First-principles data

[BEEF-vdW] rhombohedral Sb [R-3m], Fe substituting for Sb, 1 in 32 (remark: doubtful: it includes the strain energy of another functional's geometry): substitution energy = 2.11 eV
[GGA-PBEsol] potassium iron selenide (KFeSe2) [C2/c], Ti_Fe, 1 out of 8: substitution energy = -1.95 eV
[HSE] Ni7IrGeSi7 [Pm], Zn_Ni (site 7 of 7), 1 out of 14: substitution energy = 2.01 eV
[DFT-LDA] intermetallic ScCoCuSn [F-43m], Au_Cu, 1 out of 8 (remark: doubtful: it includes the strain energy of another functional's geometry): substitution energy = -0.04 eV
[GGA-PBEsol] cobalt aluminum germanide (Co2AlGe) [Fm-3m], Ga_Al, 1 out of 8: substitution energy = 0.69 eV
[HSE] Pd4Ca2Ge3Si [C222], Zr_Ca, 1 out of 6 (remark: doubtful): substitution energy = 0.48 eV
[PET-OMat-S (machine-learned potential)] intermetallic MgSc4Ag5 [P4/mmm], Y_Sc (site 2 of 2), 1 out of 16: substitution energy = -0.01 eV
[r2SCAN+D3(BJ)-ATM+SOC] hafnium titanium bismuth antimonide (Hf2Ti2BiSb) [I4mm], Ga_Sb, 1 out of 5 (remark: doubtful: it includes the strain energy of another functional's geometry): substitution energy = 0.15 eV
[GGA-PBEsol] Ca2Pt4Zn3Sn [P-4m2], In substituting for Zn (5-fold site), 1 in 12: substitution energy = 0.16 eV
[AM05] ordered In0.5Ga0.5N [Cm], O_N (site 8 of 8), 1 out of 16 (remark: doubtful: it includes the strain energy of another functional's geometry): substitution energy = -1.45 eV
[HSE06+D3(BJ)] tantalum(IV) chloride (TaCl4) [C2/m], Nb_Ta, 1 out of 12: substitution energy = 0.10 eV
[GGA-PBEsol] Ca3AsClBr2 [P4/mmm], Sb_As, 1 out of 4: substitution energy = 0.74 eV
[optB88-vdW] 6R-TaSe2 [R3m], Te substituting for Se (site 1 of 4), 1 in 16 (remark: doubtful: it includes the strain energy of another functional's geometry): substitution energy = 0.70 eV
[r²SCAN] intermetallic YPdTl [P31m], Sn_Tl, 1 out of 9: substitution energy = -0.87 eV
[SevenNet-l3i5 (machine-learned potential)] ordered In0.5Ga0.5Sb [Pmn21], Al_In (site 2 of 2), 1 out of 8: substitution energy = -0.05 eV
[HSE] HgCu2SiS2Se2 [Fmm2], Fe_Si, 1 out of 4 (remark: doubtful: it includes the strain energy of another functional's geometry): substitution energy = 1.21 eV
[DFT-LDA] L21 AlFeCo2, Ir_Co, 1 out of 16 (remark: doubtful: it includes the strain energy of another functional's geometry): substitution energy = -0.01 eV
[MACE-MPA-0 (machine-learned potential)] ordered PdSe0.5S1.5 [P21], Te_Se, 1 out of 4 (remark: doubtful: it includes the strain energy of another functional's geometry): substitution energy = 0.07 eV
[GGA-PBEsol] lanthanum zinc gallium germanide (LaZn2GaGe) [Cmme], Sb_Ge, 1 out of 6: substitution energy = 0.54 eV
[HSE] Al3N2P [Cm], Ge substituting for Al (site 5 of 6), 1 in 36 (remark: doubtful: the cell isn't fully relaxed): substitution energy = 3.06 eV
[AM05] L12 GaFe3, Ru_Ga, 1 out of 8 (remark: doubtful: it includes the strain energy of another functional's geometry): substitution energy = 2.03 eV
[HSE] manganese aluminum (MnAl) [Pm-3m], As_Al, 1 out of 16 (remark: doubtful: it includes the strain energy of another functional's geometry): substitution energy = 1.25 eV
[r2SCAN+SOC] scandium phosphide (Sc7P3) [P63mc], Nb_Sc (site 1 of 3), 1 out of 28: substitution energy = 0.18 eV
[GGA-PBEsol] Y2In3 [Fdd2], Cd substituting for In (11-fold site), 1 in 18: substitution energy = 0.31 eV
[DFT-LDA] Ir2LaB2N [I4/mmm], Rh_Ir, 1 out of 10 (remark: doubtful: it includes the strain energy of another functional's geometry): substitution energy = -0.06 eV
[rev-vdW-DF2] tellurium (Te) [Pm-3m], Sb_Te, 1 out of 64 (remark: doubtful: it includes the strain energy of another functional's geometry): substitution energy = -0.16 eV
[r²SCAN] SnGe11 [P31m], Sb substituting for Ge (site 3 of 5), 1 in 66 (remark: doubtful): substitution energy = 0.54 eV
[PET-OMat-S (machine-learned potential)] Sc5SbTe4 [I4/m], Br_Te, 1 out of 12: substitution energy = 0.43 eV
[r²SCAN] intermetallic LuAuAl [P31m], Ga_Al, 1 out of 9: substitution energy = 0.09 eV
[r2SCAN+rVV10] In7NP6 [Cm], S_P (site 3 of 3), 1 out of 12: substitution energy = -0.58 eV
[r2SCAN+SOC] copper selenophosphate (Cu3PSe4) [Pmn21], Te_P, 1 out of 4 (remark: doubtful: it includes the strain energy of another functional's geometry): substitution energy = 1.33 eV
[r²SCAN] intermetallic Nb6MoRu [I4/mmm], Au_Ru, 1 out of 4: substitution energy = 1.03 eV